Simulation summary

Formula  Theory  Remark  Work per unit area to separate the interface into two free surfaces [J m-2]
orthorhombic Pd3B(010) on a tetragonal AgAlS2(103) substrate  r2SCAN+rVV10  this method failed a lab check: work of separation  1.70